Within LAK on r2SCAN geometries, a Ga atom (bonded to 4 O; 2.48 Å from the defect) at an O vacancy holding two H (charge +2; as one H on metal and a hydroxyl; the missing O was bonded to 1 In, 1 Ga and 1 Zn; nearest metals Zn at 1.9 Å, Ga at 2.0 Å, In at 2.5 Å, Ga at 2.7 Å and Ga at 3.1 Å) in amorphous InGaZnO4 (a-InGaZnO4) (remark: such values missed their lab check; a learned potential made the glass) is found to have a ⁷¹Ga NMR quadrupolar coupling parameter C_Q of 27.8 MHz.